Simulation summary

Q: What does r2SCAN+rVV10 give for the band of the bend of OH bonded to Si (mixed with the Si-O stretch of OH bonded to Si; the higher in wavenumber of 2 such; one mode per cell) at the reacting site before the step O-H* + O-SiCl3* → (O)2SiCl2* + HCl (earlier: SiCl4 binds at O-H and loses Cl as HCl) on amorphous SiO2 with 4.1 OH per nm² (1.5 nm² cell) (remark: one small patch, and a learned potential made the glass)?
A: The share of the named motion in the band is 50 %.

Q: What does r2SCAN+rVV10 give for the band of the rock of NH2 bonded to Si (mixed with the Si-N stretch of NH2 bonded to Si; the lower in wavenumber of 2 such; 3 modes per cell) at the reacting site before the step N-H* + SiMe3(NMe2) → N-SiMe3* + HNMe2 on amorphous Si3N4 at surface coverages of 4.3 nm⁻² for NH2 and 4.3 nm⁻² for NH (supercell cross-section 1.2 nm²) (remark: one small patch, and a learned potential made the glass)?
A: The share of the named motion in the band is 70 %.

Q: What does r2SCAN+rVV10 give for the band of the bend of SiH bonded to Ge and two Si (mixed with the bend of SiH bonded to three Si; 3 modes per cell) beside the reacting site before the step SiH2Cl2(g) → SiHCl2* + H* (at two bonded surface atoms (bare Ge and bare Ge)) on otherwise H-saturated Si(110) surface (supercell cross-section 1.3 nm²)?
A: The share of the named motion in the band is 60 %.

Q: What does r2SCAN+rVV10 give for the band of the bend of OH bonded to two Al (2 modes per cell) at the reacting site after the step O-H* + O-SiMe2(NMe2)* → (O)2SiMe2* + HNMe2 (earlier: SiMe2(NMe2)2 binds at O-H and loses NMe2 as HNMe2) on hydroxylated α-Al2O3(0001), with 15.3 bridging OH per nm² (1.4 nm² cell) (remark: the product may have lower forms; less sure, as it couples to atoms that were held)?
A: The share of the named motion in the band is 63 %.

Q: What does r2SCAN+rVV10 give for the band of the rock of CH3 bonded to Si (the higher in wavenumber of 2 such; 3 modes per cell) at the reacting site after the step O-H* + SiMe3(NMe2) → O-SiMe3* + HNMe2 on HfO2(-111) (monoclinic, hydroxylated, terminal OH 2.3/nm², bridging OH 2.3/nm²) (supercell cross-section 1.3 nm²) (remark: the product may have lower forms)?
A: The share of the named motion in the band is 69 %.